| Compound | Symmetry | Theory | Remark | Energy of formation [eV/atom] | observed |
|---|---|---|---|---|---|
| CaMgSb | I4/mmm, No. 139 | hybrid DFT (HSE06) | - | -0.83 | - |
| YPd4Ag | F-43m | GAM | - | -0.42 | - |
| I-Cu2WS4 | I-42m, No. 121 | rVV10 | - | -0.54 | - |
| AlB2PAs2 | Imm2, No. 44 | DFT-LDA | doubtful: it includes the strain energy of another functional's geometry | -0.14 | - |
| Ti2SiN | R-3m, No. 166 | DFT (PBEsol) | - | -1.26 | - |
| Li2La4Pd3Pt3 | I4/mmm | hybrid DFT (HSE06) | doubtful: it includes the strain energy of another functional's geometry | -0.89 | - |
| ordered Sc3Sn0.5Si0.5O | Fm-3m, No. 225 | MACE-MPA-0 (machine-learned potential) | - | -1.55 | - |
| ordered PtSn0.25Si0.75S | P1, No. 1 | PET-MAD-S 1.6 (machine-learned potential) | - | -0.76 | - |
| MgAg2TiSe4 | I-4, No. 82 | vdW-DF | - | -0.79 | - |
| CaCN2 | R-3m | RPA@r2SCAN | - | -0.91 | formation enthalpy -352 kJ/mol (298 K) |
| HfPb2GeO8 | Imm2 | BEEF-vdW | - | -1.66 | - |
| Na2BiIO6 | Fm-3m, No. 225 | MACE-MPA-0 (machine-learned potential) | - | -1.16 | - |